Simulation summary

LaRhGe [P63/mmc], (11-20) surface, 4.2 Å film by r2SCAN+SOC → DOS within ~0.2 eV of E_F 0.776 states/eV per atom
Au2Ag3 [Fdd2] by DFT-LDA → DOS within ~0.2 eV of E_F 0.280 states/eV per atom
La2GaTe [Cmcm] by r2SCAN+SOC → DOS within ~0.2 eV of E_F 0.655 states/eV per atom
Rh2Zn [I4/mmm], (001) surface, 21.9 Å film by vdW-DF3-opt2 → DOS within ~0.2 eV of E_F 1.505 states/eV per atom
MoCoP [Pnma], (100) surface plane, t_film = 5.7 Å by HISS → DOS within ~0.2 eV of E_F 0.346 states/eV per atom
Ta2CN [P-6m2], (11-20) surface plane, t_film = 8.9 Å by DFT (PBEsol) → DOS within ~0.2 eV of E_F 0.525 states/eV per atom
Nb4Sn3 [I4/mmm], (101) surface plane, t_film = 7.0 Å by DFT (PBEsol) → DOS within ~0.2 eV of E_F 0.725 states/eV per atom
LaYAgCu [P4mm] by HISS → DOS within ~0.2 eV of E_F 0.568 states/eV per atom
Ag2CuAl2 [R-3m], (10-11) surface plane, t_film = 9.9 Å by DFT (r2SCAN) → DOS within ~0.2 eV of E_F 0.307 states/eV per atom
La4CSe3 [P2/c], (110) surface plane, t_film = 10.7 Å by BLYP → DOS within ~0.2 eV of E_F 0.426 states/eV per atom
Au5Al, (10-10) film, ~13 Å thick ({11-20} of the parent hexagonal lattice), outermost Au replaced by Ag by DFT (r2SCAN) → DOS within ~0.2 eV of E_F 0.335 states/eV per atom
Sr2Pd2Ag [P4/mbm], (100) surface plane, t_film = 11.1 Å by DFT (r2SCAN) → DOS within ~0.2 eV of E_F 0.381 states/eV per atom